Calculated properties

DFT (r2SCAN) predicts that an In atom (with a share of the trapped electrons; neighbours O at 2.17, 2.18, 2.22 and 2.25 Å; nearest metal In at 2.94 Å; 3.19 Å from the defect) at interstitial H (charge -1; as a hydroxyl; nearest metals Zn at 2.2 Å, Ga at 2.2 Å, Ga at 2.6 Å, Zn at 2.8 Å and In at 3.1 Å) in amorphous form of InGaZnO4 (remark: such values missed their lab check, which had only other elements; a learned potential made the glass; metals trap two of the electrons, and in HSE06 such forms are almost never as stable as charge +1; includes a lasting rearrangement of the glass) has a ¹¹⁵In quadrupole coupling C_Q (eQV_zz/h) of 240 MHz and a η (EFG) of 0.40. HSE06 on r²SCAN geometries gives an In atom (bonded to 4 O; 3.52 Å from the defect) at an O vacancy (charge 0; the missing O was bonded to 3 In and 1 Zn; nearest metals Zn at 1.7 Å, In at 2.1 Å, In at 2.1 Å, In at 2.6 Å and In at 3.5 Å) in a-In–Ga–Zn–O with cation ratio In:Ga:Zn = 2:1:1 (remark: such values missed their lab check, which had only other elements; a learned potential made the glass) a ¹¹⁵In quadrupole coupling C_Q (eQV_zz/h) of 279 MHz. HSE06 on r²SCAN geometries predicts that an In atom (bonded to 6 O; to 7 O without the defect; 2.63 Å from the defect) at an O vacancy holding one H (charge +1; as H on metal; the missing O was bonded to 4 In; nearest metals In at 2.0 Å, In at 2.3 Å, In at 2.6 Å, In at 2.7 Å and Ga at 3.4 Å) in a-In–Ga–Zn–O with cation ratio In:Ga:Zn = 10:1:1 (remark: such values missed their lab check, which had only other elements; a learned potential made the glass) has a ¹¹⁵In quadrupole coupling C_Q (eQV_zz/h) of -162 MHz. DFT (r2SCAN) predicts that an In atom (with a share of the trapped electrons; neighbours O at 2.16, 2.18, 2.21 and 2.37 Å; nearest metal In at 2.92 Å; 2.87 Å from the defect) at interstitial H (charge -1; as a hydroxyl; nearest metals Ga at 2.4 Å, In at 2.8 Å, In at 2.9 Å, In at 3.1 Å and Ga at 3.1 Å) in a-In–Ga–Zn–O with cation ratio In:Ga:Zn = 3:2:1 (remark: such values missed their lab check, which had only other elements; a learned potential made the glass; metals trap two of the electrons, and in HSE06 such forms are almost never as stable as charge +1; includes a lasting rearrangement of the glass) has a ¹¹⁵In quadrupole coupling C_Q (eQV_zz/h) of 188 MHz and a η (EFG) of 0.77. DFT (r2SCAN) gives an In atom (bonded to 6 O at 2.09 to 2.39 Å) (the higher in coupling of 2 such) in a-InGaO (In:Ga = 3:1) (no defects, quench #2) (remark: such values missed their lab check, which had only other elements; a learned potential made the glass) a ¹¹⁵In quadrupole coupling C_Q (eQV_zz/h) of 166 MHz and a η (EFG) of 0.18. LAK on r²SCAN geometries gives an In atom (bonded to 5 O; 2.66 Å from the defect) at an O vacancy (charge 0; the missing O was bonded to 4 In; nearest metals In at 2.0 Å, In at 2.0 Å, In at 2.4 Å, In at 2.7 Å and In at 4.0 Å) in amorphous form of In2O3 (remark: such values missed their lab check, which had only other elements; a learned potential made the glass; it may ionize in a larger cell; the sign means little, as η is near 1) a ¹¹⁵In quadrupole coupling C_Q (eQV_zz/h) of -191 MHz. HSE06 on r²SCAN geometries gives an In atom (bonded to 6 O; 3.87 Å from the defect) at an O vacancy (charge 0; the missing O was bonded to 3 In; nearest metals In at 1.8 Å, In at 1.8 Å, In at 2.1 Å, Ga at 3.6 Å and Zn at 3.7 Å) in a-In–Ga–Zn–O with cation ratio In:Ga:Zn = 3:1:2 (remark: such values missed their lab check, which had only other elements; a learned potential made the glass; the sign means little, as η is near 1) a ¹¹⁵In quadrupole coupling C_Q (eQV_zz/h) of -181 MHz. LAK on r²SCAN geometries gives an In atom (bonded to 5 O at 2.11 to 2.33 Å) in amorphous In-Ga-Zn oxide (In:Ga:Zn = 2:1:2) (defect-free, quenched sample 1) (remark: such values missed their lab check, which had only other elements; a learned potential made the glass) a ¹¹⁵In quadrupole coupling C_Q (eQV_zz/h) of 160 MHz. HSE06 on r²SCAN geometries predicts that an In atom (bonded to 6 O; 3.99 Å from the defect) at an O vacancy holding one H (charge +1; as H on metal; the missing O was bonded to 2 In and 1 Ga; nearest metals In at 2.0 Å, In at 2.2 Å, Ga at 2.9 Å, In at 3.3 Å and In at 3.9 Å) in a-In–Ga–Zn–O with cation ratio In:Ga:Zn = 4:1:1 (remark: such values missed their lab check, which had only other elements; a learned potential made the glass; includes a lasting rearrangement of the glass) has a ¹¹⁵In quadrupole coupling C_Q (eQV_zz/h) of 127 MHz. LAK on r²SCAN geometries gives an In atom (bonded to 6 O; 3.34 Å from the defect) at interstitial H (charge -1; as H on metal; nearest metals Zn at 1.5 Å, Ga at 2.1 Å, In at 3.3 Å, Zn at 3.4 Å and Ga at 3.5 Å) in a-In–Ga–Zn–O with cation ratio In:Ga:Zn = 1:2:1 (remark: such values missed their lab check, which had only other elements; a learned potential made the glass; usually not the lowest form at this charge; includes a lasting rearrangement of the glass) a ¹¹⁵In quadrupole coupling C_Q (eQV_zz/h) of 176 MHz. DFT (r2SCAN) gives an In atom (with a share of the trapped electrons; neighbours O at 2.13, 2.23, 2.29, 2.31 and 2.50 Å; nearest metal In at 2.98 Å; 1.99 Å from the defect) at an O vacancy (charge 0; the missing O was bonded to 2 In, 1 Ga and 1 Zn; nearest metals In at 1.6 Å, In at 2.0 Å, Zn at 2.5 Å, Ga at 2.8 Å and Zn at 3.6 Å) in a-In–Ga–Zn–O with cation ratio In:Ga:Zn = 5:1:3 (remark: such values missed their lab check, which had only other elements; a learned potential made the glass) a ¹¹⁵In quadrupole coupling C_Q (eQV_zz/h) of 158 MHz and a η (EFG) of 0.54. DFT (r2SCAN) gives an In atom (bonded to 5 O; 3.50 Å from the defect) at interstitial H (charge +1; as a hydroxyl; nearest metals In at 2.7 Å, Ga at 2.7 Å, In at 2.7 Å, Ga at 2.8 Å and In at 2.9 Å) in a-InGaO (In:Ga = 1:1) (remark: such values missed their lab check, which had only other elements; a learned potential made the glass; includes a lasting rearrangement of the glass) a ¹¹⁵In quadrupole coupling C_Q (eQV_zz/h) of 282 MHz and a η (EFG) of 0.52.